SrO-terminated tetragonal SrTiO3(001), hydroxylated with 3.3 μ2-OH (Sr–OH–Sr) and 3.3 lattice OH nm⁻², etch step HCl(g) → Cl (on 2 Sr) + H (on 1 OH), with the surface's Sr-O parted (HCl splitting its H-Cl bond, starting over Sr and O), 1.21 nm² cell by r²SCAN+rVV10 (remark: the surface is metastable, as it has a lower form) → difference in zero-point vibrational energy between the product and the separated reactants 0.15 eV
OH-covered amorphous Al2O3 (7.2 nm⁻²), etch step *Al + *OH + HI(g) → *Al-I + H2O(g) (HI turning OH into H2O), 1.11 nm² cell by r²SCAN+rVV10 (remark: one patch of a glass that a learned potential made; other bonds change too; the surface is metastable, as it has a lower form) → change in zero-point energy from the separated reactants to the separated products 0.08 eV
adsorbate-free Co(0001), reaction SiH2Cl2 → SiH2Cl* + Cl* (dissociative adsorption), 0.84 nm² cell by r²SCAN+rVV10 → zero-point vibrational contribution to the energy of reaction, with the separated reactants as the zero of energy and the product as the final state -0.07 eV
bare cubic TaN(100), distorted, reaction MoO2Cl* → MoO2* + Cl* (further dissociation; following MoO2Cl2 → MoO2Cl* + Cl*; the grafted Mo is bonded to one N and one Ta of the surface), 1.54 nm² cell by r²SCAN+rVV10 (remark: its electronic state is in doubt; other bonds change too; the ideal slab's distortion is peculiar to this cell; the starting surface has a lower form) → ΔE_ZPE of the reaction 0.02 eV
Zr2Al2O7 (amorphous), reaction Zr-O + HBr → Zr-Br + H-O of one molecule with one Zr-O bond, at one 2.03 Å bond picked for a low transition state, with the attacked Zr bonded to 7 O, and the leaving O to 1 Al and 2 Zr at angles of 104° and 129° to the bond by r²SCAN+rVV10 (remark: a learned potential made the glass; other bonds change too; the molecule falls apart with no barrier; the attacked bond doesn't fully break) → ZPE-corrected minus uncorrected reaction energy (both measured from the free gas and the empty glass) 0.18 eV
Si-rich hydrogenated amorphous silicon nitride (a-SiN:H, 13 at.% H, Si52N56H16 supercell), reaction Si-H + H2 → Si-H + H2 of one molecule with one Si-H bond, at one 1.48 Å bond picked for a low product, with the attacked Si bonded to 2 H and 2 N, and the leaving H to 1 Si by r²SCAN+rVV10 (remark: the glass is a bond-switching model; an exchange, so it measures only a rearrangement of the glass) → zero-point energy correction to the energy of reaction (from the gas-phase molecule and the empty glass, with the by-product released as free gas) 0.00 eV
N-adatom-decorated InN(0001)-(2×2) covered with H apart from the reacting site, reaction OH* + H* → H2O(g) (recombinative desorption) at an adatom and the nearest rest atom (N-H and In-OH), 1.30 nm² cell by r²SCAN+rVV10 (remark: a structure isn't fully relaxed) → ZPE(separated products) − ZPE(initial state) -0.07 eV
clean Ge(001)-(2×1) apart from the reaction site, reaction I* + H* → HI(g) (recombinative desorption) at neighbouring atoms of two dimers in one row (Ge-I and Ge-H), 2.56 nm² cell by r²SCAN+rVV10 → ZPE(separated products) − ZPE(initial state) -0.08 eV
F-terminated m-HfO2(-111) (18.3 F nm⁻²), ligand transfer F* + PCl3 → Cl* + PFCl2, which hands Cl to a top Hf atom (originally bonded to 5 F and 3 O), 1.31 nm² cell by r²SCAN+rVV10 (remark: other bonds change too; the product has a lower form; the starting site has a lower form; the surface is metastable, as it has a lower form) → change in zero-point energy from the separated reactants to the separated products 0.01 eV
otherwise clean AlN(10-10), reaction NH2* + H* → NH* + H2(g) (elimination from an adsorbed fragment; the group's H leaves with the other site's H) at two bonded surface atoms (Al-NH2 and N-H), 1.23 nm² cell by r²SCAN+rVV10 (remark: other bonds change too; the initial surface has a lower form; the path's product lies well above the lowest; the surface rearranged as it relaxed) → ZPE(separated products) − ZPE(initial state) -0.28 eV
Zn2SiO4 (amorphous), reaction Si-O + H2 → Si-H + H-O of one molecule with one Si-O bond, at one 1.6 Å bond picked for a low transition state, with the attacked Si bonded to 4 O, and the leaving O to 1 Si and 1 Zn at an angle of 109° to the bond by r²SCAN+rVV10 (remark: a learned potential made the glass; other bonds change too; reducing the cations instead may be far more favourable) → ZPE-corrected minus uncorrected reaction energy (both measured from the free gas and the empty glass) 0.27 eV
fluorinated wurtzite ZnO(0001), with 5.6 bridging F per nm², etch step *ZnF2 + HCl(g) → *ZnF2-Cl + H (on 1 F), where Cl is shared with Zn (HCl splitting its H-Cl bond), 1.08 nm² cell by r²SCAN+rVV10 (remark: other bonds change too; the polar slab has an unscreened field; the product isn't quite the equation's) → zero-point energy difference, product minus isolated reactants 0.11 eV
unpassivated In0.5Ga0.5As(110) surface, etch step (*As)2(*AsBr)InBr → the surface without it + InBr(g) (InBr leaving; once the site has reacted with 1 Br2), 1.46 nm² cell by r²SCAN+rVV10 (remark: the alloy is an ordered stand-in) → zero-point contribution to ΔE_rxn to the separated products -0.05 eV
HfF4 (100), ligand transfer F* + SiI4 → I* + SiFI3, which hands I to a top Hf atom (originally bonded to 6 F), 1.52 nm² cell by r²SCAN+rVV10 (remark: the product has a lower form) → change in zero-point energy from the separated reactants to the separated products 0.01 eV
α-cristobalite SiO2(101) surface with 4.9 single silanol groups/nm², reaction O-Zr(NEtMe)3* → O-Zr(NEtMe)(NMeCHMe)* + HNEtMe (hydrogen transfer between ligands; following O-H* + Zr(NEtMe)4 → O-Zr(NEtMe)3* + HNEtMe; the grafted Zr is bonded to one O and one OH of the surface), 1.63 nm² cell by r²SCAN+rVV10 (remark: other bonds change too) → zero-point vibrational energy correction to the reaction energy with the products separated 0.03 eV
m-ZrO2(001) with a bridging OH density of 7.5 nm⁻², etch step *Zr + *OH + HCl(g) + H2O(g) → *Zr-Cl + H2O(g) + H2O(g) (HCl turning OH into H2O, with H2O as the proton's relay), 1.07 nm² cell by r²SCAN+rVV10 → change in zero-point energy from isolated reactants to isolated products 0.05 eV